Calculated properties

compound, space group, case, functional, remark, result
Al8As7Sb, Cm, "neutral Al interstitial, 48-atom cell, from the pure elements", HSE06, doubtful: it includes the strain energy of another functional's geometry, ΔEf 3.53 eV
CoNi2Sb, #123, "Si_Sb, 1 in 8", HSE06, -, substitution energy -0.81 eV
Ag2CuAu3I8, #5, -, HSE06, doubtful: it includes the strain energy of another functional's geometry, mixing energy relative to AgCu2I4 and AgAu2I4 in the I-4 structure -0.123 meV atom⁻¹
BaPtGa, P213, -, PET-OMat-S (machine-learned potential), -, E_f -0.80 eV atom⁻¹
WMoS2Te2, #160, -, HSE06, -, theoretical widest gap in the density of states around EF 0.613 eV; theoretical electronic gap between occupied and empty levels 0.613 eV
beta-RbCrCl3, #12, "(100) slab, 18.0 Å film", HSE06, not the ground state, ionization energy 5.09 eV
AgZn2GaSe4, #6, "Ge_Ga, 1 in 4", LDA, doubtful: it includes the strain energy of another functional's geometry, substitution energy 1.43 eV
InGaS2, #15, "(010) slab, 11.9 Å film", WC, -, ionization energy 5.66 eV
HfTiTe4, #164, "I_Te (site 2 of 4), 1 in 24", mBEEF, doubtful: it includes the strain energy of another functional's geometry, substitution energy -0.27 eV
SrMgZnF6, #149, -, PBEsol, -, static relative permittivity 6.9
La2PbCl2, #164, "neutral v_Pb, 30-atom cell", rVV10, doubtful, total magnetic moment per cell 0.144 Bohr magnetons; maximum spin magnetic moment on a single atom 0.011 Bohr magnetons
In2Al3P2As3, #5, "(100) slab, 4.5 Å film", HISS, -, electron affinity 4.55 eV
Pd3Ge4, #166, "(11-20) slab, 3.9 Å film", r²SCAN, -, E_vac − EF 4.85 eV
Au4CuGa, #65, "(100) slab, 8.3 Å film", PBEsol, doubtful, E_vac − EF 4.91 eV
MgHg2ZnTe4, R3m, -, PBEsol, -, elastic stiffness constant C44 12.61 GPa; isotropic Poisson ratio (VRH) 0.344; longitudinal sound velocity vl (polycrystalline) 3.088 km s⁻¹; isotropic aggregate VS 1.506 km s⁻¹; θD^el 157.7 K
Fe3Co2Ni, P3m1, -, r²SCAN, not the ground state, density of states within about 0.2 eV of the Fermi energy 0.846 states/eV per atom; spin polarization around the Fermi energy -69.12 %; maximum spin magnetic moment on a single atom 2.988 Bohr magnetons
Fe2Ni3Cu, #123, "(110) slab, 5.3 Å film", HSE06, -, density of states within about 0.2 eV of the Fermi energy 0.251 states/eV per atom; maximum spin magnetic moment on a single atom 3.370 Bohr magnetons
Al4Hf2ZrC6, #160, "B_C (site 2 of 6), 1 in 24", HSE06, doubtful: it includes the strain energy of another functional's geometry, substitution energy 2.42 eV
Ti3Fe5RuSi2Ge, #8, -, PET-OMat-S+D3(BJ) (machine-learned potential), -, incompressibility 241 GPa
Ta3B2, -, "film, in (101) orientation,, about 9 Å thick, with V for the outermost Ta", HSE06, -, theoretical band gap 0.00 eV
BaCaMg, #12, "La_Ca, 1 in 12", HSE06, -, density of states within about 0.4 eV of the Fermi energy 1.026 states/eV per atom
Ba2As, #225, "(110) slab, 16.4 Å film", PBEsol, -, specific surface energy 0.48 J m⁻²
AlSCl, #156, -, r2SCAN+D3(BJ), -, Voigt–Reuss–Hill shear modulus 16.00 GPa; E_VRH 40.54 GPa; elastic stiffness constant C11 96.15 GPa; elastic stiffness constant C12 28.87 GPa; elastic stiffness constant C13 6.24 GPa; elastic stiffness constant C33 31.79 GPa
Ca2CuO3 (dicalcium cuprate), #71, "Na_Ca, 1 in 10", r2SCAN+SOC, doubtful: it includes the strain energy of another functional's geometry, substitution energy 2.99 eV
SrCa2Zn2, -, "film, in (100) orientation,, about 9 Å thick (on the ordered crystal's own axes), with Ba for the outermost Ca", PBEsol, -, E_vac − EF 2.52 eV
Hf6FeAs2, #189, -, PBEsol, -, incompressibility 147 GPa
IrCo2NiGa4, #166, "(10-10) slab, 4.7 Å film", HSEsol, -, net magnetization 0.45 μ_B/atom
D022 niobium trialuminide, #139, "Rh_Al (site 2 of 2), 1 in 27", r²SCAN, -, density of states within about 0.4 eV of the Fermi energy 0.338 states/eV per atom
ScZnIn, #189, -, r²SCAN, -, E_f -0.42 eV atom⁻¹
Fe2IrAl3, #123, -, PET-OMat-S (machine-learned potential), -, E_f -0.55 eV atom⁻¹
W2SeTe3, #10, "free-standing 2D crystal, 2 layers", rVV10, -, ionization energy 4.59 eV
NaGaSi, #194, "(11-20) slab, 8.2 Å film", PBEsol, -, ionization energy 4.09 eV